Ru(CO)₅ adsorbed on Ru(0001) already carrying 3.8 CO adsorbates per square nanometre, 1.59 nm² surface supercell / rev-vdW-DF2 (remark: a ligand is bound by another atom than usual; it may split as it lands) / shortest bond from adsorbate Ru to surface Ru: 2.70 Å / shortest bond from adsorbate C to surface Ru: 1.87 Å / shortest bond from adsorbate O to surface Ru: 2.22 Å / longest Ru-O bond length within the adsorbate: 2.35 Å / longest C-O bond length within the adsorbate: 1.24 Å / longest Ru-C bond length within the adsorbate: 2.02 Å